Simulation summary

Ti8InSb2 (titanium indium antimonide) (#12); r2SCAN; modulus of rigidity 45.7 GPa; E-modulus 120 GPa; Poisson's ratio 0.31; theoretical density 6.01 g/cc; bulk modulus 103 GPa; elastic anisotropy index Aᵁ 2.7
Sc3CuAl3Si2 (scandium copper aluminum silicide) (#189); r2SCAN; Sc 3d orbital occupancy per atom 2.0; centroid of the occupied Sc 3d PDOS (EF = 0) -2.22 eV; Cu 3d orbital occupancy per atom 9.7; centroid of the occupied Cu 3d PDOS (EF = 0) -4.23 eV; Al 3p orbital occupancy per atom 2.4; centroid of the occupied Al 3p PDOS (EF = 0) -3.89 eV